DFT results

La2Pd4CuAs3 in P-4m2
functional: DFT-r2SCAN
mean imaginary dielectric constant ε₂ due to interband transitions at wavelengths of 800 to 2500 nm: 27

C4H18Cl6Hg3N2O2S2 in P-1
functional: r²SCAN+rVV10
enthalpy of formation: -0.6 eV/atom

Li4AuTl3 in P4/mmm
functional: DFT-r2SCAN
D(E_F): 0.31 per eV per atom

ZnGa4 in Fmmm
functional: DFT-r2SCAN
cell volume per atom: 18 Å³/atom

C10H18O4Sn2 in P-1
functional: r²SCAN+rVV10
G-modulus: 6.8 GPa
elastic modulus (E): 17.5 GPa
Poisson's ratio ν: 0.28
crystal density: 2.15 g/cc
bulk modulus: 11.5 GPa
universal anisotropy: 10

BaLa4Te5 in C2/m
functional: r²SCAN+rVV10
unscreened plasma frequency: 3.41 eV
rms Fermi velocity ⟨v_F²⟩^(1/2): 5.17 ×10⁵ m/s
ρ_0λ product: 22.7 ×10⁻¹⁶ Ω m²
lowest Drude plasma frequency: 2.81 eV
ω_p,max: 3.93 eV
resistivity × MFP along the best axis: 18.3 ×10⁻¹⁶ Ω m²

BiZrSbO6 in P-31c
functional: DFT-HSE06
computed direct band gap: 3.42 eV
computed band gap in the presence of spin-orbit coupling: 3.09 eV
computed direct gap E_g,dir with spin-orbit coupling included: 3.09 eV

Ti3Sn in Pm-3m
functional: DFT-r2SCAN
D(E_F): 0.84 per eV per atom